{"formula": "α-cristobalite SiO2(101) with 4.9 F per nm²", "case": "N atom (bonded to 2 C and Sn; one of 3 alike) of intact adsorbed Sn(NMe2)4, coverage 0.61 per nm²", "xc": "PBEsol ΔSCF on r2SCAN+rVV10 geometries", "remark": "its lab check passed, but had no case like this", "core-level N 1s binding energy (from the vacuum level of the adsorbate-free surface, calibrated to one measured line) [eV]": 404.29}
{"formula": "amorphous HfO2 surface at a coverage of 6.7 F atoms per nm²", "case": "surface Hf atom (bonded to 2 O and 5 F; 1.9 Å below the adsorbate-free surface's top heavy atom) beside intact adsorbed HfCl4, adsorbate coverage of 0.84 per nm²", "xc": "HSE06 ΔSCF on r2SCAN+rVV10 geometries", "remark": "its lab check passed, but had no case like this; one small patch, and a learned potential made the glass; the surface is metastable, as it has a lower form; a bond of the surface opens; less sure for a transition metal in a compound", "core-level Hf 4f7/2 binding-energy shift (relative to the substrate's own line) [eV]": 1.70}